DFT results

According to LAK on r²SCAN geometries, an In atom (bonded to 7 O; to 6 O without the defect; 3.52 Å from the defect) at interstitial H (charge -1; as H on metal; nearest metals Zn at 1.6 Å, Zn at 1.7 Å, In at 2.6 Å, In at 2.7 Å and In at 3.5 Å) in amorphous In-Ga-Zn oxide (In:Ga:Zn = 3:1:1) (remark: such values missed their lab check, which had only other elements; a learned potential made the glass; usually not the lowest form at this charge; includes a lasting rearrangement of the glass) has a ¹¹⁵In quadrupolar coupling constant C_Q of -204 MHz.
At the DFT-HSE06 level, an interstitial Cu atom (Cuᵢ) in baddeleyite-type hafnia (charge 0, spin 1/2, about C1 symmetry, nucleus: O with 1 Cu at 1.96 Å and 3 Hf at 2.11 to 2.16 Å, 1.96 Å from the atom with the most spin) (remark: this charge is never the stable one) shows a local p-channel spin population (PAW-sphere projection) of 0.050 electrons.